Computed values

monoclinic Bi4IO4P [C2/m] | DFT-PBE | mean distance d_avg of the 4 nearest atoms from the I site 3.442 angstrom